Computed values

With r2SCAN, we obtain for GaAlNSb [Pmm2] a density of states within about 0.2 eV of the Fermi level of 0.295 states/eV per atom and a mean Fermi velocity of 7.991 10⁵ m/s. With MACE-MPA-0 (machine-learned potential), we obtain for a nanosheet of ZrSnS4 (+1% in-plane biaxial strain) an energy relative to the unstrained cell of 2.121 meV/atom and a mean in-plane stress, positive in tension of 0.821 N/m. Calculations on Hg2SSe [Cm] with PBE yield a volume of 28.0 Å³ per atom. With PBEsol, we obtain for Mo2CrN3 [Cmc21, orthorhombic] ((001) in-plane biaxial strain of -1.2%) a volume of 9.1 Å³ per atom.